Computed values

AlCl3 adsorbed on a full inhibitor layer of (dimethylamino)trimethylsilane (bound by SiMe3(NMe2) + H* → SiC3H9* + C2H7N; 2.8 per nm²), less one molecule per cell, on a-SiO2 slab with 4.1 surface OH per nm² (A = 1.45 nm², P = 10 Pa) was studied in transition-state theory on HSE06-D3(BJ)//r²SCAN+rVV10 (remark: not checked against measurements; one patch of a glass that a learned potential made; the slab has a lower form; with estimated vibrations), where its log10 of the equilibrium fractional coverage by the intact molecule, ignoring reactions (250 °C) equals 0.0.